Calculated properties

Compound & Symmetry & Case & Theory & Remark & Result \\
\hline
PtNi3 & R-3m, #166 & ferromagnetic configuration & PBE & - & density of states within about 0.4 eV of the Fermi level 1.439 states/eV per atom; spin polarisation near the Fermi level -63.44 %; largest spin moment on one atom 0.765 μB \\
HfTi2V3N6 & C2/m, #12 & +1% strain applied along the [001] axis & r2SCAN & - & density of states within about 0.4 eV of the Fermi level 0.548 states/eV per atom; energy relative to the unstrained cell 1.304 meV/atom; uniaxial stress, positive in tension 4.525 GPa \\
Li2Ga5 & P4/mbm & - & AM05 & doubtful: the k-mesh, or the interpolation on it, may be too coarse & density of states within about 0.4 eV of the Fermi level 0.318 states/eV per atom \\
TaNbN2 & P2/m, #10 & pressure: 3 GPa & LDA & - & density of states within about 0.4 eV of the Fermi level 0.416 states/eV per atom \\
PtCu3Al8 & C222, #21 & (100) biaxial strain, ε = -2% & PBEsol & - & density of states within about 0.4 eV of the Fermi level 0.389 states/eV per atom; mean in-plane stress, positive in tension -4.544 GPa \\
Ga2NP & P3m1, #156 & - & LDA & - & density of states within about 0.4 eV of the Fermi level 0.185 states/eV per atom \\
TaTiN2 & P-6, #174 & - & LDA & - & density of states within about 0.4 eV of the Fermi level 0.356 states/eV per atom \\
NbTiSi4 & C2/m, #12 & at the lattice parameters of ZrTiSi4 & WC & - & density of states within about 0.4 eV of the Fermi level 0.422 states/eV per atom \\
InSb & Immm, #71 & - & r2SCAN & - & density of states within about 0.4 eV of the Fermi level 0.370 states/eV per atom; energy relative to the wurtzite structure 195.9 meV/atom \\
HgSe2 & Pa-3 & - & LDA & - & density of states within about 0.4 eV of the Fermi level 0.212 states/eV per atom \\
Mo2CrN3 & Cmc21 & - & PBE & - & density of states within about 0.4 eV of the Fermi level 0.632 states/eV per atom \\
Re4S5Se3 & Pm, #6 & - & r²SCAN+rVV10 & - & density of states within about 0.4 eV of the Fermi level 0.263 states/eV per atom \\
Hf2Se3Te & P-3m1, #164 & - & LDA & - & density of states within about 0.4 eV of the Fermi level 0.194 states/eV per atom \\
GaB5N3P3 & P3m1, #156 & - & r²SCAN+rVV10 & - & density of states within about 0.4 eV of the Fermi level 0.092 states/eV per atom \\
Pt8GeSi7 & Cm, #8 & (010) biaxial strain, ε = -0.5% & LAK & - & density of states within about 0.4 eV of the Fermi level 0.240 states/eV per atom \\
W3ReS2Se6 & Pm, #6 & (001) biaxial strain, ε = +0.5% & GFN1-xTB (tight binding) & - & density of states within about 0.4 eV of the Fermi level 0.226 states/eV per atom; energy relative to the unstrained cell 0.626 meV/atom; mean in-plane stress, positive in tension 0.855 GPa \\
Si2CGe & P3m1, #156 & - & r²SCAN+D3(BJ) & - & density of states within about 0.4 eV of the Fermi level 0.176 states/eV per atom \\
CrSi & P6_3/mmc, #194 & spin-restricted & PBEsol & - & density of states within about 0.4 eV of the Fermi level 1.149 states/eV per atom \\
Zr4GeP7 & Pm & - & LDA & - & density of states within about 0.4 eV of the Fermi level 0.201 states/eV per atom \\
Ti8CN3 & C222 & +1.2% biaxial strain in the (001) plane & LDA & - & density of states within about 0.4 eV of the Fermi level 0.504 states/eV per atom; energy relative to the unstrained cell 3.341 meV/atom; mean in-plane stress, positive in tension 3.652 GPa \\
Ta4RuS8 & P-3m1, #164 & (0001) biaxial strain, ε = +3% & PBE+D3(BJ) & - & density of states within about 0.4 eV of the Fermi level 0.477 states/eV per atom; energy relative to the unstrained cell 25.94 meV/atom; mean in-plane stress, positive in tension 7.851 GPa \\
AuNiSn2 & P-31m, #162 & - & PBE & doubtful & density of states within about 0.4 eV of the Fermi level 0.442 states/eV per atom \\
LiFe6Ge3Si & R3m & -3.6% uniaxial strain along [0001] & revTPSS & - & density of states within about 0.4 eV of the Fermi level 0.699 states/eV per atom; spin polarisation near the Fermi level -31.59 %; largest spin moment on one atom 1.909 μB \\
CsCd13 & Fm-3c, #226 & - & LDA & doubtful & density of states within about 0.4 eV of the Fermi level 0.280 states/eV per atom \\